crystal & space group & functional & volume [Å³ per atom] \\
\hline
Nd3ZnO & Cmcm, No. 63 & r2SCAN+rVV10 & 23.1 \\
PbHfO4 & I41/a, No. 88 & r2SCAN+rVV10 & 11.9 \\